Computed values

## BiGeLaRh₂ (P4/nmm)
DFT (r2SCAN) results
real permittivity ε′ at 633 nm: 1.1
Im(ε) at 633 nm: 12

## Al₃Ba₂Ir₂ (C2/m)
DFT (r2SCAN) results
real permittivity ε′ at 633 nm: -2.0
Im(ε) at 633 nm: 12

## Mg2Zn (P-62m)
DFT (r2SCAN) results
real permittivity ε′ at 633 nm: -35
Im(ε) at 633 nm: 21

## Fe₂GaInIr₂Ti₂ (P4̄m2)
DFT (r2SCAN) results
real permittivity ε′ at 633 nm: 7.1
Im(ε) at 633 nm: 19

## MoNb₆Ru₅ (Immm)
DFT (r2SCAN) results
real permittivity ε′ at 633 nm: 12
Im(ε) at 633 nm: 34

## Rh2IrGe4 (C2/m)
DFT (r2SCAN) results
real permittivity ε′ at 633 nm: 8.9
Im(ε) at 633 nm: 18

## Ru₃ScV₂ (P4/mmm)
DFT (r2SCAN) results
real permittivity ε′ at 633 nm: 19
Im(ε) at 633 nm: 45

## Mg2Ag5Zn5 (C2/m)
DFT (r2SCAN) results
real permittivity ε′ at 633 nm: -16
Im(ε) at 633 nm: 17

## CoGa₂Hf (I4mm)
DFT (r2SCAN) results
real permittivity ε′ at 633 nm: 10
Im(ε) at 633 nm: 23

## V2Rh5Pt5 (C2/m)
DFT (r2SCAN) results
real permittivity ε′ at 633 nm: -24
Im(ε) at 633 nm: 45

## B₂Ca₃Pd₆Pt (R3̄m)
DFT (r2SCAN) results
real permittivity ε′ at 633 nm: -4.8
Im(ε) at 633 nm: 18

## Mg2Ir2Zn (P4/mbm)
DFT (r2SCAN) results
real permittivity ε′ at 633 nm: 6.4
Im(ε) at 633 nm: 29

## ScNb3C4 (Cmmm)
DFT (r2SCAN) results
real permittivity ε′ at 633 nm: 6.1
Im(ε) at 633 nm: 8.7

## IrNi₃Zn₄ (Pmmm)
DFT (r2SCAN) results
real permittivity ε′ at 633 nm: -6.6
Im(ε) at 633 nm: 19

## Ni₅SiZr (P4/mmm)
DFT (r2SCAN) results
real permittivity ε′ at 633 nm: -1.5
Im(ε) at 633 nm: 35

## La2RuGa6 (Fm-3m)
DFT (r2SCAN) results
real permittivity ε′ at 633 nm: 6.2
Im(ε) at 633 nm: 22